hydroxylated α-Al2O3(0001), with 15.3 bridging OH per nm², band of the O-H stretch of OH bonded to two Al (the lower in wavenumber of 2 such; 3 modes per cell) at the reacting site before the step Ru(dmbd)(CO)3 → Ru(dmbd)(CO)2* + CO (dmbd = 2,3-dimethylbutadiene), 1.4 nm² cell by DFT-PBEsol (remark: such values missed their lab check in r2SCAN+rVV10) -> harmonic band position averaged over modes with intensities as weights 3675 cm-1
hydroxylated bixbyite Y2O3(111), with 3.1 bridging OH per nm², surface Y atom (bonded to 5 O, and to Cl of the adsorbate; 1.2 Å below the adsorbate-free surface's top heavy atom) beside reacted MoO2Cl2 (split into ClMoO2 (on O and Y) and Cl (on Y)), coverage 0.52 per nm² by HSE06 ΔSCF on r2SCAN+rVV10 geometries (remark: its lab check passed, but had no case like this; other products may be lower; less sure for a transition metal in a compound) -> Y 3d5/2 CLS relative to the substrate component 0.16 eV
initially bare Ag(111), after adsorbing 27.8 F per nm², 0.86 nm² cell by r2SCAN+rVV10 (remark: a rebuilt layer, which a real surface needn't reach) -> initial-state mean Bader charge of the surface silver atoms that go on to bond 3 added F 0.01 e, mean QTAIM (Bader) atomic charge of surface Ag in the modified surface, 3 added F attached 0.41 e, mean d(Ag–Ag) of intact back bonds, pre-modification, surface Ag receiving 3 added F 2.881 Å, mean bond distance from surface Ag carrying 3 added F to its back-bonded Ag neighbors, intact bonds, after modification 2.880 Å
a single Hf adatom at an A step (with a square microfacet) of Re(0001) by RPBE (remark: the same calculation in r2SCAN+rVV10 missed its lab check on barriers) -> hop barrier on the terrace at the top of the step 0.126 eV, hop barrier for an adatom attached at the step's foot, moving along the step 0.227 eV, hopping barrier for interlayer transport down the step, measured from the upper-edge site 0.809 eV, Ehrlich–Schwoebel barrier for hopping (step-descent saddle energy minus terrace saddle energy) 0.795 eV, downhill exchange barrier at the step, from the upper edge 0.792 eV, Ehrlich-Schwoebel (ES) barrier, exchange mechanism, as descent saddle minus terrace saddle 0.778 eV
AlN(10-10), with one NH2 on each top Al and one H on each top N, band of the antisymmetric Al-N stretch of NH bonded to three Al (2 modes per cell) at the reacting site after the step N-H* + N-Hf(NH2)3* → (N)2Hf(NH2)2* + NH3 (earlier: HfCl4 binds at N-H and loses Cl as HCl, then NH3 replaces the grafted group's Cl with NH2, releasing HCl (three times)), 0.9 nm² cell by r2SCAN+rVV10 (remark: the product may have lower forms; less sure, as it couples to atoms that were held) -> weight of the assigned motion in the band 72 %
one Si atom on free-standing graphene with a divacancy by rev-vdW-DF2 on r2SCAN+rVV10 geometries (remark: r2SCAN+rVV10 missed the one such barrier measured; partly strain, at r2SCAN+rVV10's lattice constant) -> TS energy for passing through the layer relative to the pristine-layer adatom -1.87 eV
hydroxylated monoclinic HfO2(-111) with 2.3 terminal and 2.3 bridging OH/nm², reaction O-H* + O-Ti(OiPr)3* → (O)2Ti(OiPr)2* + iPrOH (later ligand exchange; following O-H* + Ti(OiPr)4 → O-Ti(OiPr)3* + iPrOH; the grafted Ti is bonded to two O of the surface), periodic surface cell, 1.31 nm² by RPBE//r2SCAN+rVV10 (remark: r2SCAN+rVV10 missed its lab check on barriers; a higher saddle may lie on the way; a lower path may exist) -> Ea 1.81 eV, reverse reaction barrier relative to the adsorbed product state 0.04 eV, overall energy barrier including desorption (largest rise from any state to a later one) 1.81 eV
the gas-phase dissociation HfEt(NMe2)2⁺ (rearranged) → HfEt(NMe2) + NMe2⁺ (rearranged) by ωB97M-V//ωB97X-D3(BJ) (remark: not checked against measurements; the spin-orbit correction may lower a closed shell slightly too much) -> D(0 K) 4.26 eV